Simulation summary

Compound  Symmetry  System  Functional  Remark  Result  measured
HfTi3O8 (010) surface  P-1, #2  -  band alignment in G0W0 (on r2SCAN's bands)  about 0.3 eV less on a face of like energy  IP (G0W0) 8.37 eV; depth of the G0W0 conduction band minimum below the vacuum level at the most stable surface 4.31 eV  -
Bi2S  P-3m1  -  r2SCAN+rVV10  -  B0 38 GPa  -
Co3Ir8Ge4  P4/mmm, #123  -  r²SCAN  the magnetic order is undecided  magnetic moment 0.5 μ_B/atom  -
MgNiH3  Pm-3m  -  r²SCAN  -  modulus of elasticity in shear 47 GPa; Young's modulus (Y) 125 GPa  -
NaMgGeSe3  C2/m, #12  -  r2SCAN+rVV10  -  enthalpy of formation -1.0 eV per atom  -
powellite (CaMoO4)  -  -  r2SCAN+rVV10  -  mass density 4.34 g/cm³; energy above the lowest-energy combination of other phases -207 meV atom⁻¹; cohesive energy per atom 6.06 eV per atom  density = 4.255 g/cm³ (single crystal, 298 K)
MoSi2-type OsAl2 (103) surface  -  -  r2SCAN+rVV10  -  surface formation energy 2.6 J m-2  -
MgZn2BeTe4  I-42m, #121  -  r2SCAN+rVV10  -  average volume per atom 28 Å3/atom  -
CsTa13GaBi4  Pmmm, #47  -  r²SCAN  -  modulus of elasticity in shear 25 GPa; Young's modulus (Y) 65 GPa  -
ScZrBi2  P-6m2  -  r2SCAN+rVV10  -  enthalpy of formation -0.6 eV per atom  -
ScWN3  C2/c  -  MS2  -  magnetic moment 0.0 μ_B/atom  -
ScNiGa5  P4/mmm  (102) surface, no spin  r²SCAN  -  workfunction 4.3 eV  -
Hg7Zn8MnSe8S8  R3m, #160  -  r2SCAN+rVV10  -  modulus of elasticity in shear 20 GPa; Young's modulus (Y) 54 GPa  -
ScCo7Ga16  P1, #1  -  r²SCAN  the magnetic order is undecided  largest site-resolved magnetic moment 0.11 Bohr magnetons; saturation magnetic polarisation Js 0.01 T; abs(P(EF)) 1 %; lowest energy among non-FM spin configurations, referenced to FM 0.0 meV per magnetic atom  -
CoPt3Sn4  Cmce  -  r²SCAN  -  average volume per atom 20 Å3/atom  -
LaGaSi5N8  Cm  -  HSE  -  calculated band gap 4.3 eV  -
TlMg4Te30O65  P1, #1  -  r²SCAN  -  enthalpy of formation -1.2 eV per atom  -
LaRh2B2 (103) surface  I4/mmm, #139  -  GGA-PBEsol  -  surface formation energy 1.8 J m-2  -
Y2Ta2O5N2  I4122, #98  -  r²SCAN  -  B0 183 GPa  -
Rb4NiPtAs4  C2/m, #12  -  HSE  -  calculated band gap 1.4 eV  -
La16Al7N12  P-3m1  -  LDA  -  modulus of elasticity in shear 40 GPa; Young's modulus (Y) 104 GPa  -
MgNi2Ge2 (11-20) surface  P-3m1, #164  -  r²SCAN  on (11−20), next to Ni  r2SCAN transition-state energy for H2 dissociation 0.13 eV  -
Co3IrPd4  P4mm, #99  -  r²SCAN  -  modulus of elasticity in shear 80 GPa; Young's modulus (Y) 212 GPa  -
ScAl2Te4  P63mc  (0001) surface  r2SCAN+rVV10  -  surface formation energy 0.1 J m-2  -